First-principles data

non-crystalline InGaZnO4, Zn atom (neighbours O at 1.93, 1.98, 2.07 and 2.14 Å; nearest metal Ga at 3.06 Å; 2.06 Å from the defect) at an O vacancy (charge +2; the missing O was bonded to 1 Ga and 3 Zn; nearest metals Zn at 2.1 Å, Zn at 2.1 Å, Ga at 2.1 Å, Zn at 2.3 Å and Ga at 3.1 Å)
functional: HSE06 ΔSCF on r2SCAN geometries
remark: not checked against measurements; a learned potential made the glass; without the cell's charged background, about 0.2 eV higher per unit of positive charge
E_B(Zn 2p) − ⟨E_B(Zn 2p, defect-free film)⟩: 0.96 eV